Computed values

According to DFT-PBEsol, atomic N_ads on the (100) face of titanium nitride (TiN) in Fm-3m, no. 225 (N adsorbed at the step of unreconstructed (501) (step line along [010], 10.5 Å terraces), one per 8.4 Å of step, bonded to 1 Ti of the step foot and 1 Ti of the step edge) has a height relative to the unrelaxed step edge of 0.01 Å, a Δx from the unrelaxed step edge (+x towards the lower terrace) of 1.85 Å and a nearest N–Ti separation of 1.80 Å.
At the r2SCAN+rVV10//rev-vdW-DF2 level, N2H4* → 2 NH2* on Cl-precovered Mo(321) (7.2 Cl/nm²) (cell cross-section 1.11 nm^2) (remark: the same calculation in rev-vdW-DF2 missed its lab check on clean surfaces' barriers) shows a reaction barrier measured from the adsorbed reactant of 0.64 eV, a reverse activation barrier from the separately adsorbed products of 3.54 eV and a difference in gas-referenced transition-state energy between the covered and clean surfaces (covered − clean) of 0.54 eV.
At the r2SCAN on r2SCAN+rVV10 geometries level, a Cl atom (in CH3Cl2Si; bonded to Si; one of 2 alike) of reacted SiMeCl3 (split into CH3Cl2Si (on O) and Cl (on Hf)) on amorphous HfO2 with 6.7 OH per nm² (coverage 0.84 per nm²) (remark: one small patch, and a learned potential made the glass; other products may be lower) shows a Bader charge on Cl in the ground state of -0.77 e, a final-state Bader charge of Cl, including the core-hole charge of 0.03 e, a ΔN_Bader of the adsorbate (core-hole state minus ground state, overestimates charge transfer) of 0.12 and a range of initial-state Cl 2p3/2 core-level shifts among like atoms (max − min) of 0.07 eV.
According to LAK on r2SCAN+rVV10 geometries, 2H-MoTe2 (P63/mmc) with Se on 1% of the Te sites (2.6×10²⁰ cm⁻³) (bulk layered crystal, periodic array of neutral dopants, at the undoped r2SCAN+rVV10 lattice, no spin-orbit coupling) (remark: not checked against measurements) has a zone-folding-corrected conduction-band group velocity relative to the undoped band's, at the Fermi level that one electron per dopant would give of 1, a conduction-band unfolding weight at the nominal Fermi energy for one electron per impurity of 100 %, a Se-derived fraction of the conduction band (CB) at the nominal Fermi level for one electron per impurity of 0.1 % and a site-projected conduction-band weight (replaced atom, before doping, at the level reached with one electron per dopant) of 0.2 %.
According to r2SCAN+rVV10, the clean (111) surface of Cu2O following HCl adsorption to a coverage of 7.3 molecules/nm² (1.24 nm^2 surface supercell) (remark: a rebuilt layer, which a real surface needn't reach; from a provisional projection) has a mean ICOHP per Cl–Cu bond, added Cl with 2 Cu neighbours of -2.04 eV and a ⟨ICOBI⟩(Cl–Cu), added Cl, CN_Cu = 2 of 0.30.
At the r2SCAN+rVV10 level, a PtSSe monolayer on a GaS monolayer in AbbA CbA stacking, with PtSSe ordered S-Pt-Se from the bottom (site order bottom to top, uppercase = anion, coherently strained layers) (remark: not checked against measurements) shows a total energy relative to the AbbA BaC-stacked bilayer of -3.85 meV per unit cell, an interlayer distance between facing atomic planes of 2.991 Å, an electrostatic potential of the top vacuum region relative to the bottom one of 521.1 mV, a frequency of the shearing vibration between rigid layers of 18.3 1/cm, a wavenumber of the rigid-layer breathing mode of 26.6 1/cm and an electron transfer from the bottom layer to the top layer of 6.17 ×10¹² cm⁻².
According to rev-vdW-DF2, an adsorbed N atom on NiSi(010) with mixed Ni–Si termination (lattice setting b < a < c, 1.7 × 10¹⁴ N atoms/cm², preferred site) has a vibrational wavenumber of N in the frozen host (lowest of its three modes) of 324 1/cm, a frequency ν of the second stiffest of the three localized N modes with the host held fixed of 451 1/cm and a vibrational wavenumber of N in the frozen host (highest of its three modes) of 729 1/cm.
At the PBEsol on HSE06 geometries level, tellurium on a lattice site next to zinc on a lattice site (TeSi–ZnSi) in silicon (Si) (charge +1, spin 1/2, about Cs symmetry, nucleus: Zn with 3 Si at 2.32 to 2.39 Å and 1 Te at 2.69 Å, part of the defect, 2.39 Å from the atom with the most spin) (remark: probably depends on the cell's size; the sign means little, as η is near 1) shows an eQV_zz/h (⁶⁷Zn) of -31.7 MHz.
According to optB88-vdW on rev-vdW-DF2 geometries, an ordered monolayer of the amine C18H39N (R-NH2 → RNH2*, R = octadecyl) on uncoated GaN(10-10) substrate (areal density 3.04 nm⁻², 1-molecule supercell) (remark: this kind of calculation missed its lab check; such changes were mostly too negative; protons moved, so the layer isn't quite the equation's product) has a work function change upon coating (vacuum level shift, no band bending) of -0.78 eV.
According to ωB97M-V/SMD//B3LYP-D4, the aqueous cleavage of the Si-O bond of Si(C(CH3)3)(CH3)2-OSiH3 (a cluster model of a silylated oxide or low-k film) by HF (1 M etchant, +3 explicit H2O, direct reaction, no adduct formed) (remark: this method missed its lab check) has an electronic energy ΔE of the prereaction complex referenced to the free reactants of -28.0 kJ mol⁻¹, a TS ΔEel vs. isolated reactants (Si-F forming, Si-O breaking, 4 H transfers) of 58.2 kJ mol⁻¹ and an electronic energy of the exit-channel complex relative to the separated-reactant asymptote of -40.4 kJ mol⁻¹.
According to DFT-r2SCAN, Zr on La's site next to interstitial H in hexagonal La2O3 in P-3m1 (charge +2, C1 symmetry) (remark: the structure may be metastable in r2SCAN; further local modes may be missing) has a H-O bond distance at the defect site of 0.988 Å, a H···O distance from the defect H atom to the nearest acceptor it points toward of 1.682 Å and a net μ_spin of 0 Bohr magnetons.
According to LDA on r2SCAN+rVV10 geometries, a free-standing (010) film of 6 cation layers cut from polar orthorhombic (Pca21) ZrO2 (polar axis c, 2×1 cell, bare, doped with 2 La for Zr and 1 O vacancy per 54 Å² cell, dopants in the second cation layer) (remark: not checked against measurements) has a La doping energy ΔE with uptake of La2O3 (hexagonal) and release of ZrO2 (monoclinic) of -0.187 eV per La and a doping-induced change in the vacuum level difference (dopant-side surface minus opposite surface) of -0.61 eV.
At the r2SCAN ΔSCF level, an In atom (with a share of the trapped electrons; neighbours O at 2.07, 2.15 and 2.34 Å; H at 2.00 Å; nearest metal In at 2.92 Å; 1.66 Å from the defect) at an O vacancy with one H 2.1 Å away (charge -1; as H on metal; the missing O was bonded to 3 In and 1 Zn; the metals nearest to the vacant site are In at 1.6 Å, In at 1.8 Å, Zn at 2.4 Å, In at 2.8 Å and In at 3.5 Å) in amorphous phase of In-Ga-Zn-O with 10:1:1 cation stoichiometry (remark: not checked against measurements; a learned potential made the glass; it may ionize in a larger cell; metals trap two of the electrons, and in HSE06 such forms are almost never as stable as charge +1; without the cell's charged background, about 0.2 eV higher per unit of positive charge) shows an EB(In 3d) − ⟨EB(In 3d, defect-free film)⟩ of -0.44 eV.
At the DFT-PBEsol level, a 5-atom Fe cluster on bare MgO(100) (unreacted with the surface) (remark: the same calculation in r2SCAN+rVV10 missed its lab check; the flat form isn't level) shows an energy of the heaped or upright form relative to the flat-lying form of -1.74 eV.
At the PBEsol on HSE06 geometries level, a carbon substitutional on phosphorus next to a carbon substitutional on phosphorus (CP–CP) in indium phosphide (InP) (charge +1, spin 1/2, about Cs symmetry, nucleus: C with 1 C at 1.26 Å and 3 In at 2.34 to 2.57 Å, part of the defect, 5.12 Å from the atom with the most spin) (remark: this charge is never the stable one) shows an isotropic ¹³C hyperfine coupling constant of -0.37 MHz, an axial component b of the carbon-13 hyperfine tensor (A∥ = a + 2b) of 0.04 MHz and a site spin magnetisation (Voronoi-cell integration) of -0.001 electrons.
At the PBEsol at r2SCAN's lattice level, Al on Zn's site next to a vacancy of Zn in ZnTe in F-43m (charge -1, Cs symmetry) shows a mean Al–Te distance over 4 neighbors of the defect Al atom in a 64-site cell with one k-point of 2.660 Å.